Calculated properties

formula, case, theory, Si–O(carboxy) WBI, lowest Si–OH Wiberg bond index, maximum Si–OH Wiberg bond index
[Si(C₃H₂O₄)(OH)₄]²⁻ in aqueous solution, "trigonal bipyramidal, singlet, ligand bound by 1 carboxyl O; ligand, in any protonation state: malonate", ωB97M-V/SMD//B3LYP-D4 with no outer waters, 0.33, 0.61, 0.72